Computed values

orthorhombic perovskite barium titanium oxide, -2.4% biaxial strain in the (001) plane, other dimensions held / PBE0 (remark: doubtful: the step to a band edge, which was taken from another method's bands, may not hold here) / computed energy band gap: 4.15 eV; vs experiment: BaTiO3 (P4mm): band gap 3.2 eV (undoped)
rhombohedral GaInO3 (R-3, #148), +1% biaxial strain in the (0001) plane / WC / computed energy band gap: 1.54 eV; vs experiment: unstrained GaInO3 (β-Ga2O3 type, C2/m): band gap 3.3 eV (approximate)